{"formula": "wurtzite AlN", "sg": "P63mc", "case": "Be on Al's site next to a vacancy of N, charge +1, spin 1/2, about Cs symmetry, nucleus: N with 4 Al at 1.84 to 1.91 Å, 1.84 Å from the atom with the most spin, mean of 2 alike", "xc": "r2SCAN on HSE06 geometries", "remark": "in a test radical the isotropic part was over 25% off the all-electron value", "¹⁴N isotropic hyperfine coupling constant [MHz]": 7.16, "¹⁴N anisotropic hyperfine constant b (A∥ = a + 2b) [MHz]": 1.71}
{"formula": "wurtzite GaN", "sg": "P63mc", "case": "Be on Ga's site next to Ca on Ga's site, charge -1, spin 1/2, about C1 symmetry, nucleus: N with 1 Be at 1.80 Å, 2 Ga at 1.96 to 1.98 Å and 1 Ca at 2.25 Å, with the most spin", "xc": "DD-PBE0 on HSE06 geometries", "¹⁴N isotropic hyperfine coupling constant [MHz]": 28.2, "¹⁴N anisotropic hyperfine constant b (A∥ = a + 2b) [MHz]": 35.7, "¹⁴N nuclear quadrupole coupling constant [MHz]": 3.98, "net unpaired spin inside the atomic Voronoi polyhedron [electrons]": 0.755}
{"formula": "hexagonal BN", "case": "Si–vacancy defect pair (Si_B–V_N), at the measured lattice, charge -1, spin 1/2, about C2 symmetry, nucleus: N with 2 B at 1.42 to 1.43 Å and 1 Si at 1.86 Å, 1.86 Å from the atom with the most spin, mean of 2 alike", "xc": "PBEsol on HSE06 geometries", "¹⁴N isotropic hyperfine coupling constant [MHz]": 8.45, "¹⁴N anisotropic hyperfine constant b (A∥ = a + 2b) [MHz]": 1.11, "¹⁴N nuclear quadrupole coupling constant [MHz]": -0.59, "net unpaired spin inside the atomic Voronoi polyhedron [electrons]": 0.026}